DFT results

Formula, Space group, Method, HSE06 Raman efficiency of the most intense line above 50 cm⁻¹ [10⁻⁹ per cm and steradian], HSE06-calculated total Raman efficiency S_tot for shifts above 50 cm⁻¹ without LO lines [10⁻⁹ per cm and steradian], Area of the most intense Raman band as a percentage of the total spectral area (HSE06) [%], "Frequency of the highest optical mode at Γ calculated with the HSE06 hybrid functional, neglecting LO–TO splitting [1/cm]"
pyrochlore praseodymium stannate, -, HSE06, 95.7, 226.9, 42, 710
ordered Sr0.5Ca0.5CO3, No. 26, HSE06, 21.7, 131.8, 16, 1595